An O atom (bonded to 1 Ga and 3 Zn; 3.80 Å from the defect) at an O vacancy (charge +2; the missing O was bonded to 1 Ga and 2 Zn; nearest metals Zn at 2.3 Å, Zn at 2.4 Å, Ga at 2.5 Å, Zn at 2.9 Å and Ga at 3.0 Å) in amorphous indium gallium zinc oxide with an atomic ratio of In:Ga:Zn = 1:3:6 was studied in LAK on r2SCAN geometries (remark: such values missed their lab check; a learned potential made the glass), where its oxygen-17 quadrupolar coupling C_Q equals -2.34 MHz.
An O atom (bonded to 4 In at 2.18 to 2.26 Å) in amorphous In-Ga-Zn oxide (In:Ga:Zn = 3:1:1) (defect-free, quenched sample 7) was studied in r2SCAN with semicore states (remark: such values missed their lab check; a learned potential made the glass; the sign means little, as η is near 1), where its oxygen-17 quadrupolar coupling C_Q equals 2.03 MHz.
An O atom (bonded to 2 In and 1 Zn; 2.10 Å from the defect) at interstitial H (charge -1; as a hydroxyl; nearest metals Zn at 2.4 Å, Zn at 2.5 Å, Zn at 2.5 Å, Zn at 2.6 Å and In at 3.0 Å) in amorphous oxide of In and Zn in the atomic ratio 2:1 was studied in DFT (r2SCAN) (remark: such values missed their lab check; a learned potential made the glass; it may ionize in a larger cell; metals trap two of the electrons, and in HSE06 such forms are almost never as stable as charge +1), where its oxygen-17 quadrupolar coupling C_Q equals 4.24 MHz and its electric field gradient asymmetry parameter equals 0.59.
Within DFT (r2SCAN), an O atom (bonded to 4 In; 2.39 Å from the defect) at an O vacancy with one H 3.2 Å away (charge -1; as H on metal; the missing O was bonded to 4 In; the metals nearest to the vacant site are In at 1.8 Å, In at 1.8 Å, In at 2.4 Å, In at 3.8 Å and In at 3.8 Å) in amorphous In-Ga oxide (In:Ga = 3:1) (remark: such values missed their lab check; a learned potential made the glass; metals trap two of the electrons, and in HSE06 such forms are almost never as stable as charge +1) is found to have an oxygen-17 quadrupolar coupling C_Q of -2.62 MHz and an electric field gradient asymmetry parameter of 0.70.
An O atom (bonded to 3 Ga; 2.77 Å from the defect) at an O vacancy (charge 0; the missing O was bonded to 3 Ga; nearest metals Ga at 1.5 Å, Ga at 1.7 Å, Ga at 1.9 Å, Ga at 3.6 Å and Ga at 3.6 Å) in amorphous In-Ga oxide (In:Ga = 1:5) was studied in DFT (r2SCAN) (remark: such values missed their lab check; a learned potential made the glass; the sign means little, as η is near 1), where its oxygen-17 quadrupolar coupling C_Q equals 4.47 MHz and its electric field gradient asymmetry parameter equals 0.92.
Within DFT (r2SCAN), an O atom (bonded to 1 In, 1 Ga and 2 Zn; 3.41 Å from the defect) at an O vacancy with one H 2.3 Å away (charge -1; as H on metal; the missing O was bonded to 2 In and 1 Zn; the metals nearest to the vacant site are In at 1.6 Å, In at 1.8 Å, Zn at 2.3 Å, Zn at 2.8 Å and Zn at 3.3 Å) in amorphous In-Ga-Zn oxide (In:Ga:Zn = 2:1:2) (remark: such values missed their lab check; a learned potential made the glass; metals trap two of the electrons, and in HSE06 such forms are almost never as stable as charge +1) is found to have an oxygen-17 quadrupolar coupling C_Q of -1.68 MHz and an electric field gradient asymmetry parameter of 0.56.
An O atom (bonded to 2 Ga and 1 Zn; 3.10 Å from the defect) at an O vacancy (charge 0; the missing O was bonded to 3 Ga and 1 Zn; nearest metals Ga at 1.6 Å, Ga at 1.7 Å, Ga at 2.1 Å, Zn at 2.4 Å and Ga at 3.1 Å) in amorphous Ga-Zn oxide (Ga:Zn = 1:2) was studied in HSE06 on r2SCAN geometries (remark: such values missed their lab check; a learned potential made the glass), where its oxygen-17 quadrupolar coupling C_Q equals 4.86 MHz.
Within LAK on r2SCAN geometries, an O atom (bonded to 2 Ga and 1 Zn; 3.71 Å from the defect) at interstitial H (charge -1; as a hydroxyl; nearest metals Ga at 2.4 Å, Ga at 2.4 Å, Ga at 2.7 Å, Zn at 2.8 Å and Ga at 3.1 Å) in amorphous oxide of Ga and Zn in the atomic ratio 2:1 (remark: such values missed their lab check; a learned potential made the glass; metals trap two of the electrons; includes a lasting rearrangement of the glass) is found to have an oxygen-17 quadrupolar coupling C_Q of 5.09 MHz.
Within LAK on r2SCAN geometries, an O atom (bonded to 2 Ga and 2 Zn; 3.34 Å from the defect) at an O vacancy (charge 0; the missing O was bonded to 2 Ga and 1 Zn; nearest metals Zn at 1.5 Å, Ga at 1.6 Å, Ga at 2.5 Å, Zn at 3.0 Å and Ga at 3.3 Å) in amorphous Ga-Zn oxide (Ga:Zn = 1:1) (remark: such values missed their lab check; a learned potential made the glass; the sign means little, as η is near 1) is found to have an oxygen-17 quadrupolar coupling C_Q of 2.47 MHz.
Within DFT (r2SCAN), an O atom (bonded to 3 In; to 2 In and 1 Ga without the defect; 2.89 Å from the defect) at interstitial H (charge -1; as a hydroxyl; nearest metals In at 2.5 Å, In at 2.5 Å, Zn at 2.9 Å, In at 2.9 Å and Zn at 3.0 Å) in amorphous indium gallium zinc oxide with an atomic ratio of In:Ga:Zn = 2:1:3 (remark: such values missed their lab check; a learned potential made the glass; metals trap two of the electrons, and in HSE06 such forms are almost never as stable as charge +1; includes a lasting rearrangement of the glass) is found to have an oxygen-17 quadrupolar coupling C_Q of 5.54 MHz and an electric field gradient asymmetry parameter of 0.58.
Within LAK on r2SCAN geometries, an O atom (bonded to 4 In at 2.10 to 2.34 Å) in amorphous oxide of In and Zn in the atomic ratio 5:1 (melt-quench model no. 4, without defects) (remark: such values missed their lab check; a learned potential made the glass) is found to have an oxygen-17 quadrupolar coupling C_Q of 2.36 MHz.
An O atom (bonded to 1 In, 1 Ga and 2 Zn; 3.76 Å from the defect) at interstitial H (charge +1; as a hydroxyl; nearest metals Zn at 2.4 Å, In at 2.5 Å, Zn at 2.7 Å, In at 2.8 Å and Ga at 2.8 Å) in amorphous indium gallium zinc oxide with an atomic ratio of In:Ga:Zn = 3:1:2 was studied in LAK on r2SCAN geometries (remark: such values missed their lab check; a learned potential made the glass), where its oxygen-17 quadrupolar coupling C_Q equals -1.54 MHz.
Within DFT (r2SCAN), an O atom (bonded to 3 In and 1 Ga; 2.67 Å from the defect) at an O vacancy holding one H (charge +1; as H on metal; the missing O was bonded to 4 In; nearest metals In at 2.2 Å, In at 2.2 Å, In at 2.4 Å, In at 2.6 Å and In at 3.6 Å) in amorphous oxide of In and Ga in the atomic ratio 2:1 (remark: such values missed their lab check; a learned potential made the glass) is found to have an oxygen-17 quadrupolar coupling C_Q of 2.93 MHz and an electric field gradient asymmetry parameter of 0.77.
An O atom (bonded to 1 In, 2 Ga and 1 Zn; 2.57 Å from the defect) at an O vacancy (charge 0; the missing O was bonded to 1 In, 2 Ga and 1 Zn; nearest metals Ga at 1.5 Å, Zn at 1.7 Å, Ga at 2.3 Å, In at 2.3 Å and Ga at 3.5 Å) in amorphous indium gallium zinc oxide with an atomic ratio of In:Ga:Zn = 1:4:1 was studied in DFT (r2SCAN) (remark: such values missed their lab check; a learned potential made the glass), where its oxygen-17 quadrupolar coupling C_Q equals -3.00 MHz and its electric field gradient asymmetry parameter equals 0.21.
An O atom (bonded to 4 In; 2.48 Å from the defect) at an O vacancy (charge +2; the missing O was bonded to 3 In; nearest metals In at 2.1 Å, In at 2.2 Å, In at 2.5 Å, In at 3.4 Å and In at 3.8 Å) in amorphous In2O3 was studied in DFT (r2SCAN) (remark: such values missed their lab check; a learned potential made the glass), where its oxygen-17 quadrupolar coupling C_Q equals 3.39 MHz and its electric field gradient asymmetry parameter equals 0.34.
An O atom (bonded to 1 Ga and 3 Zn; 2.71 Å from the defect) at an O vacancy holding one H (charge +1; as H on metal; the missing O was bonded to 1 In, 1 Ga and 2 Zn; nearest metals In at 2.0 Å, Zn at 2.1 Å, Zn at 2.3 Å, Ga at 2.5 Å and In at 3.6 Å) in amorphous indium gallium zinc oxide with an atomic ratio of In:Ga:Zn = 3:2:1 was studied in HSE06 on r2SCAN geometries (remark: such values missed their lab check; a learned potential made the glass; includes a lasting rearrangement of the glass), where its oxygen-17 quadrupolar coupling C_Q equals -2.46 MHz.
Within LAK on r2SCAN geometries, an O atom (bonded to 3 Ga; 3.28 Å from the defect) at interstitial H (charge -1; as a hydroxyl; nearest metals Zn at 2.3 Å, Ga at 2.3 Å, Ga at 2.4 Å, Ga at 2.7 Å and Ga at 3.0 Å) in amorphous oxide of Ga and Zn in the atomic ratio 5:1 (remark: such values missed their lab check; a learned potential made the glass; metals trap two of the electrons; includes a lasting rearrangement of the glass) is found to have an oxygen-17 quadrupolar coupling C_Q of 5.08 MHz.
Within HSE06 on r2SCAN geometries, an O atom (bonded to 2 In and 1 Ga; 3.08 Å from the defect) at an O vacancy holding one H (charge +1; as H on metal; the missing O was bonded to 2 In and 2 Zn; nearest metals Zn at 1.9 Å, Zn at 2.0 Å, In at 2.2 Å, In at 2.4 Å and Ga at 3.3 Å) in amorphous indium gallium zinc oxide with an atomic ratio of In:Ga:Zn = 5:1:3 (remark: such values missed their lab check; a learned potential made the glass) is found to have an oxygen-17 quadrupolar coupling C_Q of 3.31 MHz.
Within DFT (r2SCAN), an O atom (bonded to 1 In and 3 Zn; 3.05 Å from the defect) at an O vacancy (charge +2; the missing O was bonded to 1 In and 3 Zn; nearest metals Zn at 2.3 Å, Zn at 2.3 Å, Zn at 2.5 Å, In at 2.5 Å and Zn at 3.1 Å) in amorphous In-Zn oxide (In:Zn = 1:3) (remark: such values missed their lab check; a learned potential made the glass; includes a lasting rearrangement of the glass) is found to have an oxygen-17 quadrupolar coupling C_Q of -0.49 MHz and an electric field gradient asymmetry parameter of 0.45.
Within LAK on r2SCAN geometries, an O atom (bonded to 2 In and 2 Zn at 2.01 to 2.17 Å) in amorphous In-Zn oxide (In:Zn = 1:2) (defect-free, quenched sample 6) (remark: such values missed their lab check; a learned potential made the glass) is found to have an oxygen-17 quadrupolar coupling C_Q of -1.15 MHz.
Within r2SCAN with semicore states, an O atom (bonded to 3 Ga at 1.84 to 1.90 Å) in amorphous indium gallium zinc oxide with an atomic ratio of In:Ga:Zn = 2:3:1 (melt-quench model no. 7, without defects) (remark: such values missed their lab check; a learned potential made the glass) is found to have an oxygen-17 quadrupolar coupling C_Q of 6.04 MHz.
Within DFT (r2SCAN), an O atom (of a hydroxyl; neighbours Zn at 2.04 Å (which has 5 O), Zn at 2.06 Å (4 O), In at 2.21 Å (5 O); H at 0.984 Å; 0.98 Å from the defect) at two interstitial H from a split H2 (charge 0; as one H on metal and a hydroxyl; the metals nearest to either H are Zn at 1.7 Å, In at 2.1 Å, Zn at 2.5 Å, Zn at 2.5 Å and In at 2.7 Å) in a-InGaZnO₄ obtained at a quenching rate of 270 K ps⁻¹ (remark: such values missed their lab check; a learned potential made the glass) is found to have an oxygen-17 quadrupolar coupling C_Q of -4.81 MHz and an electric field gradient asymmetry parameter of 0.26.
Within LAK on r2SCAN geometries, an O atom (bonded to 2 In and 1 Ga at 1.80 to 2.17 Å) in amorphous oxide of In and Ga in the atomic ratio 1:1 (melt-quench model no. 5, without defects) (remark: such values missed their lab check; a learned potential made the glass) is found to have an oxygen-17 quadrupolar coupling C_Q of 3.90 MHz.
Within LAK on r2SCAN geometries, an O atom (bonded to 2 Ga and 1 Zn; 3.12 Å from the defect) at an O vacancy (charge +2; the missing O was bonded to 1 In and 2 Zn; nearest metals Zn at 2.0 Å, Zn at 2.4 Å, In at 2.7 Å, Ga at 3.1 Å and Ga at 3.5 Å) in amorphous In-Ga-Zn oxide (In:Ga:Zn = 1:1:2) (remark: such values missed their lab check; a learned potential made the glass) is found to have an oxygen-17 quadrupolar coupling C_Q of 5.18 MHz.
An O atom (bonded to 4 Zn; 3.08 Å from the defect) at an O vacancy holding one H (charge +1; as H on metal; the missing O was bonded to 5 Zn; nearest metals Zn at 2.1 Å, Zn at 2.1 Å, Zn at 2.4 Å, Zn at 2.4 Å and Zn at 2.8 Å) in amorphous oxide of Ga and Zn in the atomic ratio 1:5 was studied in HSE06 on r2SCAN geometries (remark: such values missed their lab check; a learned potential made the glass), where its oxygen-17 quadrupolar coupling C_Q equals -3.28 MHz.
An O atom (bonded to 2 In and 1 Zn; 3.28 Å from the defect) at an O vacancy holding one H (charge +1; as H on metal; the missing O was bonded to 3 In; nearest metals In at 2.1 Å, In at 2.3 Å, In at 2.5 Å, In at 3.1 Å and In at 3.2 Å) in amorphous indium gallium zinc oxide with an atomic ratio of In:Ga:Zn = 4:1:1 was studied in HSE06 on r2SCAN geometries (remark: such values missed their lab check; a learned potential made the glass), where its oxygen-17 quadrupolar coupling C_Q equals 4.45 MHz.
Within DFT (r2SCAN), an O atom (bonded to 1 In and 2 Ga; 3.19 Å from the defect) at an O vacancy holding two H (charge 0; as two H on metals; the missing O was bonded to 3 Ga; nearest metals Ga at 1.9 Å, Ga at 2.3 Å, Ga at 2.7 Å, Ga at 3.0 Å and Ga at 3.3 Å) in amorphous oxide of In and Ga in the atomic ratio 1:2 (remark: such values missed their lab check; a learned potential made the glass; includes a lasting rearrangement of the glass) is found to have an oxygen-17 quadrupolar coupling C_Q of 5.90 MHz and an electric field gradient asymmetry parameter of 0.25.
An O atom (bonded to 3 Ga; 2.64 Å from the defect) at an O vacancy holding one H (charge +1; as H on metal; the missing O was bonded to 3 Ga; nearest metals Ga at 1.9 Å, Ga at 2.0 Å, Ga at 2.4 Å, Ga at 2.8 Å and Ga at 3.6 Å) in amorphous Ga₂O₃ was studied in DFT (r2SCAN) (remark: such values missed their lab check; a learned potential made the glass), where its oxygen-17 quadrupolar coupling C_Q equals 5.88 MHz and its electric field gradient asymmetry parameter equals 0.34.
Within LAK on r2SCAN geometries, an O atom (bonded to 2 In and 2 Zn at 2.00 to 2.52 Å) in amorphous indium gallium zinc oxide with an atomic ratio of In:Ga:Zn = 5:1:6 (melt-quench model no. 6, without defects) (remark: such values missed their lab check; a learned potential made the glass) is found to have an oxygen-17 quadrupolar coupling C_Q of 6.03 MHz.
Within HSE06 on r2SCAN geometries, an O atom (bonded to 1 In, 1 Ga and 1 Zn; 3.54 Å from the defect) at an O vacancy (charge +2; the missing O was bonded to 2 Ga and 1 Zn; nearest metals Zn at 2.1 Å, Ga at 2.3 Å, Ga at 2.9 Å, Ga at 3.0 Å and Zn at 3.7 Å) in amorphous indium gallium zinc oxide with an atomic ratio of In:Ga:Zn = 1:2:1 (remark: such values missed their lab check; a learned potential made the glass) is found to have an oxygen-17 quadrupolar coupling C_Q of 5.57 MHz.
An O atom (bonded to 3 In; 3.99 Å from the defect) at an O vacancy (charge +2; the missing O was bonded to 2 In and 1 Zn; nearest metals Zn at 2.2 Å, In at 2.3 Å, In at 2.9 Å, Ga at 3.0 Å and In at 3.6 Å) in amorphous In-Ga-Zn oxide (In:Ga:Zn = 10:1:1) was studied in DFT (r2SCAN) (remark: such values missed their lab check; a learned potential made the glass), where its oxygen-17 quadrupolar coupling C_Q equals 4.14 MHz and its electric field gradient asymmetry parameter equals 0.81.